First-principles data

1. wurtzite GaN containing 16.7 at.% dysprosium relative to total cations, no applied stress, one quasirandom Ga40Dy8N48 supercell, single-domain homogeneous reversal by way of the h-BN-type structure: r2SCAN+rVV10 (remark: 4f levels left out) VTS per cation 24.07 Å3, ratio of lattice constants c/a at the transition state 1.391, calculated band gap (at the transition state) 1.54 eV
2. amorphous In-Ga-Zn oxide (In:Ga:Zn = 1:3:2), O atom (bonded to 1 In, 1 Ga and 1 Zn; 2.93 Å from the defect) at an O vacancy holding one H (charge -1; as H on metal; the missing O was bonded to 2 In and 1 Ga; nearest metals In at 1.4 Å, In at 1.8 Å, Ga at 2.3 Å, Zn at 3.4 Å and Zn at 3.4 Å): HSE06 on r2SCAN geometries (remark: such values missed their lab check; a learned potential made the glass; metals trap two of the electrons, and in HSE06 such forms are almost never as stable as charge +1) NQCC C_Q for ¹⁷O 6.54 MHz
3. alpha-Al2O3 (space group R-3c), interstitial Ru, net spin 1 μB at charge +1 and 2 μB at charge 0: r2SCAN (remark: the spin is unsure; from an extrapolated curve; such barriers missed their lab check, and real ones can be far lower) classical e⁻ capture barrier (CCD curve crossing, q_initial = +1) 0.01 eV
4. gaseous MnCl3, name: manganese trichloride: ωB97M-V//ωB97X-D3(BJ) (remark: not checked against measurements; spin-contaminated) vertical ionization energy 11.17 eV
5. gas-phase reaction V(CF3)Cl3 → VCl3 + CF3: PBE0-D3(BJ) bond dissociation enthalpy at 298 K 138.9 kJ/mol, ΔS of reaction at T = 298 K and p = 1 bar 173 J/(mol K)
6. amorphous Ga-Zn oxide (Ga:Zn = 1:1), O atom (bonded to 1 Ga and 3 Zn; 2.60 Å from the defect) at an O vacancy holding one H (charge -1; as H on metal; the missing O was bonded to 3 Ga; nearest metals Ga at 1.8 Å, Ga at 1.9 Å, Ga at 2.3 Å, Zn at 3.1 Å and Zn at 3.2 Å): LAK on r2SCAN geometries (remark: such values missed their lab check; a learned potential made the glass; metals trap two of the electrons, and in HSE06 such forms are almost never as stable as charge +1) NQCC C_Q for ¹⁷O 2.66 MHz
7. rock salt magnesium oxide, Al in an interstitial position: DD-RSH-CAM (remark: a lower state may be missing; a charge may not be stable; this method missed its lab check on levels) photoluminescence linewidth at room temperature for recombination of a valence-band hole with the defect in charge state +2 1.04 eV
8. aq. reaction producing GeH3(OH) + GeCl2(OH)2 from HCl + GeCl(OH)2(OGeH3), un-ionized molecules at 1 M in pure water, without explicit solvation: r2SCAN-D4/SMD//B3LYP-D4 (remark: checked against only a few measurements) free energy of reaction ΔGr (T = 25 °C) -27.3 kJ/mol
9. gas-phase dissociative ionization e⁻ + TiCl2(NEtMe) → TiCl(NEtMe) + Cl⁺ + 2 e⁻: PBE0-D3(BJ)//ωB97X-D3(BJ) (remark: not checked against measurements) thermodynamic energy threshold E_thr at 0 K 17.79 eV
10. alpha-germanium, Zn at a substitutional site, N_defect = 1e20 cm^-3, charge state -2, free-carrier scattering omitted: PBEsol (partly with r2SCAN force constants) + T-matrix and Boltzmann transport (remark: the same calculation in r2SCAN missed its lab check on dopants that give free carriers; the host's gap nearly or wholly closes in this functional; sensitive to a small gap between the defect's levels) mean phonon-defect scattering rate τ⁻¹ at 0.5 THz from the mass perturbation VM alone 0.00014 ns⁻¹, mean phonon-defect scattering rate τ⁻¹ at 1 THz from the mass perturbation VM alone 0.0026 ns⁻¹, mean phonon-defect scattering rate τ⁻¹ at 1.5 THz from the mass perturbation VM alone 0.023 ns⁻¹, mean phonon-defect scattering rate τ⁻¹ at 2 THz from the mass perturbation VM alone 0.19 ns⁻¹, mean phonon-defect scattering rate τ⁻¹ at 3 THz from the mass perturbation VM alone 0.39 ns⁻¹, mean phonon-defect scattering rate τ⁻¹ at 4 THz from the mass perturbation VM alone 0.090 ns⁻¹
11. gas-phase reaction AlH2(MeCp) → AlH2 + MeCp: rev-vdW-DF2//PBE0-D3(BJ) (remark: not checked against measurements) ΔHr(T = 298 K) 311.1 kJ/mol
12. CH3C(CH)CH adsorbed on (10-11)-oriented ε-TaN terminated by nitrogen atoms: rev-vdW-DF2 Bader net charge Q_ads -1.26 e, ΔΦ upon adsorption (1 adsorbate per 1.12 nm²) -0.16 eV, largest harmonic frequency of the adsorbed species 3033 cm^-1
13. amorphous Ga-Zn-O with Ga:Zn = 5:1, Ga atom (bonded to 5 O; 3.79 Å from the defect) at an O vacancy (charge 0; the missing O was bonded to 2 Ga and 2 Zn; nearest metals Ga at 1.5 Å, Ga at 1.7 Å, Zn at 2.5 Å, Zn at 2.6 Å and Ga at 3.3 Å): r2SCAN (remark: such values missed their lab check; a learned potential made the glass) ⁷¹Ga quadrupolar coupling constant C_Q 10.4 MHz, asymmetry ηQ of the quadrupole coupling tensor 0.64
14. MoTe2 (2H, freestanding monolayer) with an in-plane pair of adjacent V_Te defects: rev-vdW-DF2 (remark: not checked against measurements) neutral defect formation energy relative to bulk Te 4.64 eV, formation energy of the neutral defect under Mo-rich conditions 4.11 eV, formation energy of the neutral defect under Te-rich conditions 4.64 eV
15. low-density amorphous InGaZnO4 (5.53 g/cm³), O atom (bonded to 1 Ga and 2 Zn at 1.83 to 2.00 Å), pristine, quenched model 7: HSE06 on r2SCAN geometries (remark: such values missed their lab check; a learned potential made the glass) NQCC C_Q for ¹⁷O -3.82 MHz
16. (101) surface of α-cristobalite SiO2 with 4.9 Q³ silanols/nm², band of the antisymmetric C-H stretch of CH3 bonded to Si (4 modes per cell) at the reacting site after the step O-H* + SiMe2(NMe2)2 → O-SiMe2(NMe2)* + HNMe2, supercell cross-section 1.6 nm²: PBEsol (remark: not checked against measurements; the product may have lower forms) IIR per cell (E ⊥ surface) 2.5 km/mol
17. gas-phase dissociative ionization e⁻ + CuCp(PMe3) → Cu(PMe3) + Cp⁺ + 2 e⁻: B2GP-PLYP-D3(BJ)//ωB97X-D3(BJ) (remark: not checked against measurements) thermodynamic energy threshold E_thr at 0 K 12.09 eV
18. gaseous GeMe(NH2), name: amido(methyl)germanium: binary-encounter-Bethe (BEB) theory on Hartree-Fock orbitals with an ωB97M-V threshold (remark: not checked against measurements) total ionization cross section at an incident electron energy of 70 eV 9.33 Å², total ionization cross section at an incident electron energy of 100 eV 8.86 Å², total ionization cross section at an incident electron energy of 200 eV 6.79 Å², total ionization cross section at an incident electron energy of 500 eV 3.88 Å², total ionization cross section at an incident electron energy of 1000 eV 2.32 Å²
19. initially clean Ir(111) after adsorption of 3.9 I atoms per nm², reaction 1/2 I2(g) → I(surface), 0.76 nm^2 surface supercell: r2SCAN+rVV10 (remark: this method missed its lab check) coverage-averaged reaction energy, 0 → this coverage -2.17 eV, mean ΔE_rxn from 1.3 nm⁻² up to this coverage -2.12 eV
20. formation of [Fe(C6H4NO2)(H2O)4]²⁺ and 2 H2O from [Fe(H2O)6]³⁺ and C6H4NO2⁻ in aqueous solution, ligand, in any protonation state: picolinate: PBE0-D3(BJ)/SMD//B3LYP-D4 with 12 explicit outer waters (remark: the same calculation in ωB97M-V/SMD missed its lab check; the method's mean absolute error on like measurements is 2.2 log units) decadic logarithm of the complexation constant at 25 °C 11.2
21. amorphous HfO2 with 6.7 OH per nm², reaction O-H* + Hf(NMe2)4 → O-Hf(NMe2)3* + HNMe2 (Hf(NMe2)4 = tetrakis(dimethylamido)hafnium) at a full inhibitor layer of methanethiol (bound by MeSH + OH* → CH3S* + H2O; 3.3 per nm²), 1.19 nm² cell, gas at 10 Pa: transition-state theory on ωB97M-V//r2SCAN+rVV10 (remark: not checked against measurements; from a constrained structure, not a true saddle; one patch of a glass that a learned potential made; with estimated vibrations) log10 of the net rate per site in s⁻¹ at 150 °C, for this reaction in the absence of competing ones 4.1, log10 of the net rate per site in s⁻¹ at 250 °C, for this reaction in the absence of competing ones 4.1, log10 of the net rate per site in s⁻¹ at 350 °C, for this reaction in the absence of competing ones 4.0
22. pair of neutral Nb and Rh atoms in vacuum, classical trajectories on the repulsive branch of the lowest potential curve found, at the stated c.m. energy: scalar-relativistic PBE0 (remark: not checked against measurements) diffusion cross section at 100 eV 4.43 Å², diffusion cross section at 300 eV 2.98 Å², diffusion cross section at 1000 eV 1.76 Å², diffusion cross section at 3000 eV 0.942 Å²
23. gas-phase reaction V(NtBu)Br3 → V(NtBu)Br2 + Br: ωB97M(2)//PBE0-D3(BJ) bond dissociation enthalpy at 298 K 329.2 kJ/mol
24. SiMeCl3 adsorbed on bare TiN(100), associative (non-dissociative) adsorption at 0.86 nm⁻²: r2SCAN+rVV10 (remark: at best metastable, as a reacted form is lower in r2SCAN+rVV10) shortest Cl_ads–Ti_surf bond distance 2.52 Å, shortest Si_ads–N_surf bond distance 1.72 Å, largest-magnitude change in Si-Cl bond length on adsorption (signed) 0.306 Å, largest-magnitude change in Si-C bond length on adsorption (signed) 0.042 Å, largest-magnitude change in C-H bond length on adsorption (signed) 0.002 Å
25. electron-induced dipolar dissociation of gaseous COS into S⁻ and CO⁺: B2GP-PLYP-D3(BJ)//ωB97X-D3(BJ) (remark: not checked against measurements) thermodynamic energy threshold E_thr at 0 K 15.24 eV
26. dissociation of adsorbed H2 into 2 adsorbed H atoms on Mo(321): RPBE//rev-vdW-DF2 (remark: not checked against measurements) ΔEr (each adsorbed species calculated separately) -1.10 eV
27. shorted MIM capacitor with a wurtzite Al0.67Sc0.33N(0001) dielectric and Pt(111) electrodes, 8 cation planes thick, ordered alloy with zigzag chains of the rarer cation, fcc Pt strained to fit the film, abrupt single-domain model, with 1/3 N removed and 1/3 O added for each outermost cation at its top interface, polarized toward the top interface: PBEsol on r2SCAN+rVV10 geometries (remark: the same calculation in HSE06 missed its lab check) n-type SBH (polarization away from the interface) 1.49 eV, EC − EF at the interface that the polarisation points towards 1.20 eV, p-type SBH (polarization away from the interface) 1.25 eV, depth of the valence-band maximum below the electrode Fermi level (P toward the interface) 1.53 eV
28. amorphous In-Ga-Zn oxide (In:Ga:Zn = 4:2:3), O atom (of those within 4 Å) whose 1s level changes most at an O vacancy (charge 0): LAK with a full core hole on r2SCAN geometries (remark: such values missed their lab check; a learned potential made the glass; some sites may ionize in a larger cell; some sites include a lasting rearrangement of the glass) average shift in the center of gravity of the O K-edge absorption spectrum relative to the same atom without the defect (15 sites) -0.01 eV, shift in the center of gravity of the O K-edge absorption spectrum relative to the same atom in the defect-free structure, lowest value among 15 sites -0.20 eV, O K-edge absorption centroid shift relative to the same atom without the defect, maximum over 15 sites 0.40 eV, 1σ spread in the O K-edge centroid shift across 15 sites 0.18 eV
29. In and Y co-doped wurtzite AlN (12.5% and 12.5% of cation sites, respectively), σ = 0, monodomain, single SQS configuration, Al36In6Y6N48: PBEsol (remark: the same calculation in r2SCAN+rVV10 missed its lab check) d33 10.1 pm/V, d31 -4.4 pm/V, d15 -5.0 pm/V, d33,f of a substrate-clamped film along the c axis 6.42 pm/V
30. Pd adatom on porous free-standing graphene lacking one six-atom ring, the 6 dangling-bond edge atoms each capped by one F, at the saddle point for penetration through the sheet: r2SCAN+rVV10 vertical distance from the sheet midplane 1.31 Å, QB(Pd) 0.46 e, μ_Pd (Hirshfeld) 0.00 Bohr magnetons, total magnetization 0 Bohr magnetons, nearest-neighbor Pd–C distance 1.99 Å, distortion energy of the sheet 2.99 eV
31. rhombohedral aluminum fluoride, Sb incorporated on the Al sublattice: HSE06 (remark: a charge may not be stable) 300 K emission peak width (FWHM) for capture of a CBM electron by the +1 charge state 1.04 eV
32. amorphous oxide with a metal composition of In:Ga:Zn = 3:1:1, O atom (bonded to 2 In and 1 Ga; 3.37 Å from the defect) at an O vacancy (charge +2; the missing O was bonded to 4 In; nearest metals In at 2.4 Å, Ga at 2.4 Å, In at 2.6 Å, In at 2.7 Å and In at 2.7 Å): LAK on r2SCAN geometries (remark: such values missed their lab check; a learned potential made the glass; the structure isn't a minimum in HSE06) NQCC C_Q for ¹⁷O 2.80 MHz